Sr2CdIrO6 [P21/c], (011) surface
functional: DFT-r2SCAN
ionization potential: 4.2 eV

cubic Au₆LiTi [Fm3̄m]
functional: DFT-r2SCAN
formation energy: -0.3 eV per atom

cubic ordered Mg₀.₂₅Hg₀.₇₅Se [P4̄3m], temperature: 300
functional: Boltzmann equation in r²SCAN+rVV10
mean width of the phonons, as a share of their frequency, in r2SCAN with dispersion forces at 300 K: 11.6 %

TiNiSi [F-43m], temperature: 300, bands: hse06, carriers: holes, doping: 19
functional: strained cells' levels (r²SCAN, without spin-orbit coupling)
holes' deformation potential: 2.1 eV

orthorhombic B₂CoEr [Pnma]
functional: DFT-r2SCAN
density: 9.26 g/cm³
energy above competing phases: 58 meV/atom

hexagonal BSc₂SeSi [P6₃/mmc], (112̄8) surface plane
functional: DFT-r2SCAN
surface energy: 1.2 J/m²

famatinite In₀.₂₅Ga₀.₇₅As
functional: DFT-r2SCAN
volume: 24 Å³ per atom

AgZn3 [P63/mmc]
functional: r²SCAN, from the Fermi surface
mean plasma frequency: 8.85 eV